DFT-PBEsol predicts that BaSrHf2O6 in R3 (+0.75% shear strain between [0001] and [11-20]) (remark: without LO-TO splitting) has a highest optical phonon frequency at Γ of 663 1/cm.